Simulation summary

crystal; symmetry; theory; remark; energy of mixing from InScO3 and InAlO3 in the C2/m structure [meV/atom]
AlScIn2O6; Cm; PW91; doubtful: the cell and its end members may not have kept one structure; 29.83